DFT results

| compound | space group | case | functional | remark | lowest zone-center optical phonon frequency (negative if imaginary) [1/cm] |
|---|---|---|---|---|---|
| AlInSb2 | P-4m2 | -1.5% biaxial strain in the (001) plane | PET-MAD-S 1.6 (machine-learned potential) | - | 46.25 |
| 3C-SiC | F-43m | +1% biaxial strain in the (001) plane | non-SCC DFTB (tight binding) | - | 694.3 |
| AlScY2O6 | P-6m2 | - | r²SCAN | - | 105.2 |
| rock-salt scandium mononitride | - | -0.75% biaxial strain in the (001) plane | PET-MAD-S 1.6 (machine-learned potential) | - | 355.4 |
| Zr2PbBaO6 | Cm | - | MACE-MPA-0 (machine-learned potential) | - | -35.43 |
| Bi2AlIn | P3m1 | - | PBE+D3(BJ) | - | 18.84 |
| TeSe | P3221 | +1.6% biaxial strain in the (0001) plane, other dimensions held | PET-OMat-S+D3(BJ) (machine-learned potential) | - | 39.57 |
| CrVCaO4 | Imma | - | PET-OMat-S (machine-learned potential) | - | 93.83 |
| Sb2Te3 (antimony(III) telluride) | R-3m | at 1.5 GPa | r²SCAN+rVV10 | - | 51.20 |
| Cu2Ni | Fm-3m | on the lattice of NiPt2 | GGA-PBEsol | - | 125.7 |
| MoWO6 | P21 | - | PET-MAD-S 1.6 (machine-learned potential) | - | 71.18 |
| Si3C5 | P-43m | -1.5% biaxial strain in the (001) plane | GGA-PBE | - | 379.0 |
| Ga3ScO6 | R3 | - | GGA-PBE | - | 148.8 |
| Zn2SSe | P-4m2 | +1% biaxial strain in the (001) plane | GGA-PBE | - | 82.45 |
| Ge2Si3C3Sn2 | P3m1 | - | MACE-MPA-0 (machine-learned potential) | - | 38.58 |
| hexagonal-diamond germanium | P63/mmc | at 4.5 GPa | GGA-PBEsol | doubtful | 41.60 |